{"compound": "Ba2MgSO6(110) surface", "space_group": "Fm-3m", "system": "film thickness 8.2 Å", "method": "GGA-PBEsol", "surface formation energy [J m-2]": 1.04}
{"compound": "LiAuS2(100) surface", "space_group": "C2/m", "system": "film thickness 6.7 Å", "method": "HSE", "surface formation energy [J m-2]": 0.14}
{"compound": "Rb2TeO2F4(110) surface", "space_group": "C2/m", "system": "film thickness 20.7 Å", "method": "vdW-DF3-opt1", "remark": "doubtful: it includes the strain energy of another functional's geometry", "surface formation energy [J m-2]": 0.28}
{"compound": "CaRuBN(100) surface", "space_group": "P4/nmm", "system": "film thickness 3.6 Å", "method": "HSEsol", "remark": "doubtful: it includes the strain energy of another functional's geometry", "surface formation energy [J m-2]": 1.82}
{"compound": "Sr2MgRhO6(100) surface", "space_group": "I4/m", "system": "film thickness 5.5 Å", "method": "GGA-PBEsol", "remark": "not the ground state", "surface formation energy [J m-2]": 1.23}
{"compound": "Ni(311) surface", "space_group": "Fm-3m", "system": "film thickness 11.5 Å", "method": "EAM (force field)", "surface formation energy [J m-2]": 1.97, "measured": "Ni (Fm-3m): mean surface energy = 2.385 J/m² (high temperature, printed temperature unit doubtful)"}
{"compound": "Sr2Sc2O5(010) surface", "space_group": "C2/m", "system": "film thickness 4.1 Å", "method": "HSE", "surface formation energy [J m-2]": 0.97}
{"compound": "Y2Te3(001) surface", "space_group": "Fddd", "system": "film thickness 12.9 Å", "method": "PET-OMAD-S (machine-learned potential)", "surface formation energy [J m-2]": 0.42}
{"compound": "CuPS(010) surface", "space_group": "Pnma", "system": "film thickness 8.8 Å", "method": "PBEsol+D3", "remark": "doubtful: it includes the strain energy of another functional's geometry", "surface formation energy [J m-2]": 0.81}
{"compound": "Lu2O3", "space_group": "R-3c", "system": "(10-11) surface, 9.2 Å film", "method": "MACE-MPA-0 (machine-learned potential)", "surface formation energy [J m-2]": 1.70}
{"compound": "BeCd2SeTe2", "space_group": "I-4m2", "system": "(100) surface, 10.6 Å film", "method": "MS0", "surface formation energy [J m-2]": 0.29}
{"compound": "Ti2VSi6", "space_group": "C222", "system": "(001) surface, 6.5 Å film", "method": "SevenNet-0 (machine-learned potential)", "surface formation energy [J m-2]": 1.55}
{"compound": "TaRuCoGa", "space_group": "F-43m", "system": "(110) surface, 6.4 Å film", "method": "HSE", "remark": "doubtful: it includes the strain energy of another functional's geometry", "surface formation energy [J m-2]": 2.45}
{"compound": "NaLiZnSe2(010) surface", "space_group": "C2/m", "system": "film thickness 6.1 Å", "method": "r²SCAN", "surface formation energy [J m-2]": 0.56}
{"compound": "BaHfAu2Ga2(11-20) surface", "space_group": "P-6m2", "system": "film thickness 4.4 Å", "method": "PET-OMAD-S (machine-learned potential)", "surface formation energy [J m-2]": 1.11}
{"compound": "PtGe2(110) surface", "space_group": "Fm-3m", "system": "film thickness 10.6 Å", "method": "optB88-vdW", "surface formation energy [J m-2]": 0.82}